Computed values

We ran LC-ωPBE-D3(BJ)/SMD//B3LYP-D4 on Ga–N bond oxidation in GaCl2(H2O)-NH2 (GaN cluster model) by aqueous H2O2 (3 further explicit waters, etchant at 1 mol/L, multistep oxidation) (remark: this method missed its lab check; includes the metal's uptake of water; the metal may hold too few waters) and found that its Gibbs free energy of the reactant complex relative to the separated reactants at 25 °C is 19.2 kJ mol⁻¹, its relative Gibbs free energy of TS1 (Ga-O bond forming and 3 H transfers, 25 °C, separated reactants set to zero) is 65.4 kJ mol⁻¹, its free energy at 25 °C of the intermediate with the bond unbroken and a new non-aqua ligand on the metal centre, relative to the isolated reactants is 28.3 kJ mol⁻¹, its Gibbs energy of the second transition state relative to the separated reactants (Ga-O forms, N-O forms, Ga-N breaks and O-O breaks, 25 °C) is 194.1 kJ/mol and its product-complex free energy at 25 °C, referenced to the free reactants is -79.0 kJ mol⁻¹.